{"formula": "α-NbO2", "case": "(110) slab", "xc": "r2SCAN meta-GGA", "γ_surf [J/m^2]": 1.23}
{"formula": "Ca2SnO4", "sg": "Pbam", "case": "(111) surface", "xc": "r2SCAN meta-GGA", "*H2O adsorption energy ΔE from r2SCAN [eV]": -1.12}
{"formula": "F7K2Nb", "sg": "P21/c", "xc": "r2SCAN meta-GGA", "shear modulus [GPa]": 14, "modulus of elasticity [GPa]": 35}
{"formula": "Ni2Si3Zr3", "sg": "Pnma", "case": "(001) slab, non-spin-polarized", "xc": "r2SCAN meta-GGA", "WF [eV]": 3.41}